{"compound": "a-C:H network whose H atomic fraction is 36% (represented by C96H54)", "system": "one CO2 molecule, at one cell's bottleneck, centred 1.79 Å from the nearest atom of the undisturbed glass, closest contact O to H 1.90 Å", "method": "r²SCAN on r²SCAN+rVV10 geometries", "remark": "not checked against measurements; the glass is a bond-switching model; for the intact gas, which may also react with the glass", "Ea for permeation (highest transition state on the easiest route through the glass vs. the free gas) [eV]": 1.51, "migration energy Em (deepest site to the peak of the lowest-barrier path across the glass) [eV]": 1.66}
{"compound": "amorphous SiO2 containing one OH for every six silicon atoms (simulated as Si36O75H6)", "system": "one He atom, at one cell's bottleneck, in a ring of 7 Si and 7 O atoms, centred 2.19 Å from the nearest atom of the undisturbed glass, closest contact He to O 2.42 Å", "method": "r²SCAN+rVV10", "remark": "not checked against measurements; the glass is a bond-switching model", "Ea for permeation (highest transition state on the easiest route through the glass vs. the free gas) [eV]": 0.16, "migration energy Em (deepest site to the peak of the lowest-barrier path across the glass) [eV]": 0.20, "zero-point energy correction to the permeation barrier [eV]": 0.04}
{"compound": "normal-density SiO2 continuous random network generated by bond switching", "system": "one Kr atom, at one cell's bottleneck, in a ring of 10 Si and 10 O atoms, centred 2.59 Å from the nearest atom of the undisturbed glass, closest contact Kr to O 2.85 Å", "method": "r²SCAN on r²SCAN+rVV10 geometries", "remark": "the same calculation in r2SCAN+rVV10 missed its lab check on average over such films; the glass is a bond-switching model", "Ea for permeation (highest transition state on the easiest route through the glass vs. the free gas) [eV]": 0.95, "migration energy Em (deepest site to the peak of the lowest-barrier path across the glass) [eV]": 0.99}
{"compound": "porous methylated silica glass (SiCOH) containing two CH3 groups per three Si (modeled by Si27C18O45H54)", "system": "one N2 molecule, at one cell's bottleneck, centred 2.7 Å from the nearest atom of the undisturbed glass, closest contact N to H 2.87 Å", "method": "rev-vdW-DF2 on r²SCAN+rVV10 geometries", "remark": "not checked against measurements; the glass is a bond-switching model; the top is approximate, as no saddle converged", "Ea for permeation (highest transition state on the easiest route through the glass vs. the free gas) [eV]": -0.14, "migration energy Em (deepest site to the peak of the lowest-barrier path across the glass) [eV]": 0.07}
{"compound": "hydrogenated amorphous silicon carbonitride (SiCN:H) with 39% H (modelled as Si36N22C28H54)", "system": "one N2 molecule, at one cell's bottleneck, in a ring of 13 Si, 10 C and 3 N atoms, centred 1.78 Å from the nearest atom of the undisturbed glass, closest contact N to H 2.28 Å", "method": "PBE0-D3(BJ) on r²SCAN+rVV10 geometries", "remark": "not checked against measurements; the glass is a bond-switching model", "Ea for permeation (highest transition state on the easiest route through the glass vs. the free gas) [eV]": 0.47, "migration energy Em (deepest site to the peak of the lowest-barrier path across the glass) [eV]": 0.73}
{"compound": "amorphous Si42C10O64 cell representing H-free SiOC with 9 at.% C", "system": "one NH3 molecule, at one cell's bottleneck, in a ring of 9 Si, 2 C and 7 O atoms, centred 1.57 Å from the nearest atom of the undisturbed glass, closest contact H to O 1.70 Å", "method": "PBE0-D3(BJ) on r²SCAN+rVV10 geometries", "remark": "not checked against measurements; the glass is a bond-switching model; for the intact gas, which may also react with the glass", "Ea for permeation (highest transition state on the easiest route through the glass vs. the free gas) [eV]": 1.68, "migration energy Em (deepest site to the peak of the lowest-barrier path across the glass) [eV]": 2.55}
{"compound": "OSG network (SiCOH) of composition Si32C16O48H32 whose bridging units are 25% CH2", "system": "one Ne atom, at one cell's bottleneck, in a ring of 8 Si, 2 C and 6 O atoms, centred 1.51 Å from the nearest atom of the undisturbed glass, closest contact Ne to H 2.34 Å", "method": "r²SCAN on r²SCAN+rVV10 geometries", "remark": "not checked against measurements; the glass is a bond-switching model", "Ea for permeation (highest transition state on the easiest route through the glass vs. the free gas) [eV]": 0.27, "migration energy Em (deepest site to the peak of the lowest-barrier path across the glass) [eV]": 0.33}
{"compound": "amorphous Si3N4 network", "system": "one He atom, at one cell's bottleneck, in a ring of 4 Si and 4 N atoms, centred 1.62 Å from the nearest atom of the undisturbed glass, closest contact He to Si 1.78 Å", "method": "r²SCAN+rVV10", "remark": "not checked against measurements; a learned potential made the glass", "Ea for permeation (highest transition state on the easiest route through the glass vs. the free gas) [eV]": 2.34, "migration energy Em (deepest site to the peak of the lowest-barrier path across the glass) [eV]": 2.06, "zero-point energy correction to the permeation barrier [eV]": 0.10}